Simulation summary

| Crystal | Space group | Theory | Result |
|---|---|---|---|
| CoNi3 | R-3m, rhombohedral | EAM (force field) | Hill shear modulus 31.97 GPa; aggregate Young's modulus Y (VRH) 90.62 GPa; elastic constant C11 262.6 GPa; elastic constant C12 162.0 GPa; elastic constant C13 104.1 GPa; elastic constant C33 385.6 GPa |
| CdHg2Zn5Se8 | Pm, monoclinic | PET-OMat-S (machine-learned potential) | Hill shear modulus 20.18 GPa; aggregate Young's modulus Y (VRH) 53.31 GPa; Poisson's ratio (Hill) 0.321; speed of sound (longitudinal, polycrystalline) 3.611 km s⁻¹; polycrystalline transverse sound velocity 1.855 km s⁻¹; elastic Debye temperature θD 208.7 K |